compound & symmetry & theory & result \\
\hline
VIr$_4$Ni$_3$ & I4/mmm & v2-sregTM & theoretical band gap 0.00 eV \\
Mg$_2$HfZrRh$_2$Ga$_2$ & P$\bar{4}$m2 & r2SCAN & E$_f$ -0.54 eV/atom \\